Calculations on the (110) surface plane of CaNbRh2 (#123) (t_film = 4.4 Å) with DFT (PBEsol) yield a density of states within about 0.2 eV of the Fermi level of 0.809 states/eV per atom.
Calculations on the (010) surface of Sc3Cu (Immm) (7.1 Å film) with DFT (r2SCAN) yield a mean distance to the nearest neighbour of 2.712 Å, a distance between the film's outermost nuclei of 5.217 Å and a shortest distance between two atoms of 2.657 Å.
Calculations on the (110) surface plane of MoRh3Al2 (#123) (t_film = 8.1 Å) with DFT (PBEsol) yield a density of states within about 0.2 eV of the Fermi level of 0.625 states/eV per atom.
With TM, we obtain for vanadium at a substitutional site in Fe (#225) (sublattice concentration 1/27) (remark: doubtful: the cells may be in different spin or electronic states, so their differences needn't come from the stated change) a net spin moment of the cell of 29.09 μB.
With vdW-DF-C09, we obtain for the (110) surface plane of Fe3CoNi (#99) (t_film = 3.5 Å) (remark: doubtful) a spin polarisation near the Fermi level of -66.35 %.
With hybrid DFT (HSE06), we obtain for the (11-20) surface plane of Mg4Ag3Sn (#166) (t_film = 9.5 Å) (remark: doubtful) a density of states within about 0.2 eV of the Fermi level of 0.307 states/eV per atom.
Calculations on FeAl3Si2 (I4cm) with r2SCAN+rVV10 yield a density of states within about 0.4 eV of the Fermi level of 0.226 states/eV per atom.
Calculations on Ni incorporated on the B sublattice in cubic BAs (sublattice concentration 1/27) with DFT (LDA) (remark: doubtful) yield a net spin moment of the cell of 0.000 μB and a largest spin moment on one atom of 0.000 μB.